First-principles data

Compound, Case, Functional, Remark, Result
"free-standing (0001) film of hexagonal La2O3, space group P-3m1, 4 cation layers thick", "2×2 slab supercell, top and bottom each binding 3 HF per 53 Å² cell, (hkl) in the 3.9 × 3.9 × 6.1 Å setting", r²SCAN+rVV10, "not checked against measurements; the film left that phase as it relaxed, and what it became depends on the search; the phase may yet survive in DFT", "effective coordination number in cation layer 1 (counted from the surface, mean of both faces) 6.2; effective coordination number in cation layer 2 (counted from the surface, mean of both faces) 6.4"
a free-standing (112) film of 8 cation layers cut from tetragonal (P42/nmc) Hf0.5Zr0.5O2, "indexed on a 3.6 × 3.6 × 5.2 Å cell, Hf and Zr in alternate planes, with 1 × (O replaced by 2 Cl) on each face per 37 Å² cell", r²SCAN+rVV10, not checked against measurements; it may have no barrier to the lower form; only metastable, effective coordination number in cation layer 1 (counted from the face with the higher vacuum level) 5.8; effective coordination number in cation layer 2 (counted from the face with the higher vacuum level) 6.0; effective coordination number in cation layer 3 (counted from the face with the higher vacuum level) 6.5; effective coordination number in cation layer 4 (counted from the face with the higher vacuum level) 6.4; effective coordination number in cation layer 5 (counted from the face with the higher vacuum level) 6.4; effective coordination number in cation layer 6 (counted from the face with the higher vacuum level) 6.6